First-principles data

Within r²SCAN, Gd2Cu2Sn (Cmmm) is found to have a density of 8.62 g/cm³, an energy above competing phases of 54 meV/atom, a cohesive energy of 4.29 eV/atom and a states at Fermi level of 0.54 per eV per atom.

Measurements on C (diamond, Fd-3m) find a surface energy of 5 J/m² (freshly cleaved, rounded value). The (311) surface of C (Fd-3m) was studied in r²SCAN, where its surface energy equals 4.71 J/m².

Within r²SCAN, Sc3InN2 (P63/mmc) is found to have a product of λ and the phonons' mean square energy in r2SCAN, with any correction for spin-orbit coupling of 358 meV² and a logarithmic mean energy of the phonons that couple in r2SCAN, with any correction for spin-orbit coupling of 24.1 meV.

Within Boltzmann equation in r2SCAN+rVV10, with Te's mass set to 28.1, Sc2SiTe (R-3m) (temperature: 300, mass of: Te, mass: 28.1) (remark: without scattering by electrons; metallic, and in good metals electrons carry most of the heat; the lattice part leaves out scattering by electrons, so may be too high) is found to have a mean lattice thermal conductivity at 300 K by the Boltzmann equation in r2SCAN, with one element's mass changed of 21.60 W/(m K), a lattice thermal conductivity in its best direction at 300 K by the Boltzmann equation in r2SCAN, with one element's mass changed of 22.19 W/(m K), a lattice thermal conductivity in its worst direction at 300 K by the Boltzmann equation in r2SCAN, with one element's mass changed of 20.43 W/(m K), a ratio of the best direction's lattice thermal conductivity to the worst's at 300 K by the Boltzmann equation in r2SCAN, with one element's mass changed of 1.09, a mean lattice thermal conductivity with one isotope of each element at 300 K by the Boltzmann equation in r2SCAN, with one element's mass changed of 21.80 W/(m K) and a lattice thermal conductivity along a at 300 K by the Boltzmann equation in r2SCAN, with one element's mass changed of 22.19 W/(m K).

Within r²SCAN, KNi4P2 (Cmmm) is found to have a calculated band gap of 0.00 eV.

Y2GeP (C2/m) was studied in HSE, where its density equals 4.77 g/cm³ and its energy above competing phases equals 128 meV/atom.

InAl2P3 (Cc) (bands: hse06, direction: fastest, kelvin: 300, field: 100, length: 50, height: 0.01) was studied in ensemble Monte Carlo (on r2SCAN's valleys corrected by HSE06, with an input set by hand) (remark: with an input chosen by hand), where its maximum drift velocity of electrons equals 1.21 10⁷ cm/s, its field at which electrons reach 90% of their maximum velocity equals 63 kV/cm, its fall of the electrons' velocity between the field of its maximum and twice that field equals 13 %, its drift velocity of electrons at 100 kV/cm equals 1.21 10⁷ cm/s, its mean energy of electrons at 100 kV/cm equals 0.165 eV and its mean velocity of electrons over their first 50 nm at 100 kV/cm equals 1.26 10⁷ cm/s.

Within HSE, Ag2ZnSiSe2S2 (C2) is found to have a calculated least direct gap of 1.95 eV, a density of 4.87 g/cm³ and an energy above competing phases of 51 meV/atom.

Ti3AlC2 (P63/mmc) was studied in r²SCAN, where its product of λ and the phonons' mean square energy in r2SCAN, with any correction for spin-orbit coupling equals 410 meV² and its logarithmic mean energy of the phonons that couple equals 37.2 meV.

Within GGA-PBEsol, Ti4CO5 (C2/m) is found to have a formation energy of -2.61 eV per atom.

NdScBr3 (C2/m) was studied in Boltzmann equation in r2SCAN+rVV10, where its share of the lattice thermal conductivity that is tunnelling between modes at 300 K by the Boltzmann equation in r2SCAN equals 3.30 %, its ratio of the best direction's lattice thermal conductivity to the worst's at 300 K by the Boltzmann equation in r2SCAN equals 7.53, its lattice thermal conductivity in its worst direction at 300 K by the Boltzmann equation in r2SCAN equals 0.68 W/(m K), its mean width of the phonons, as a share of their frequency, at 300 K by the Boltzmann equation in r2SCAN equals 1.73 % and its mean lattice thermal conductivity in r2SCAN with dispersion forces at 300 K equals 2.85 W/(m K).

layered perovskite Sr2Nb2O7 (Cmc21) was studied in HSE, where its electronic permittivity equals 4.07, its lowest optical vibration at Γ equals 49 cm⁻¹ and its highest vibration at Γ, with the longitudinal shift equals 889 cm⁻¹.

Within r²SCAN, Fe5Ga2Si (C2/m) is found to have a shear modulus of 47 GPa and a Young's modulus of 129 GPa.

MgGa2Te4 (I-4) was studied in Boltzmann equation in r2SCAN+rVV10, where its ratio of the best direction's lattice thermal conductivity to the worst's at 300 K by the Boltzmann equation in r2SCAN equals 1.37, its lattice thermal conductivity in its worst direction at 300 K by the Boltzmann equation in r2SCAN equals 3.66 W/(m K), its mean width of the phonons, as a share of their frequency, in r2SCAN with dispersion forces at 300 K equals 0.9 % and its mean lattice thermal conductivity at 300 K by the Boltzmann equation in r2SCAN equals 4.11 W/(m K).

Within r2SCAN+rVV10, Na2Ga2GeS6 (Fdd2) is found to have a formation energy of -0.96 eV per atom.

Within HSE, HfF4 (P42/m) is found to have a calculated least direct gap of 8.28 eV and a calculated band gap with spin-orbit coupling of 8.27 eV.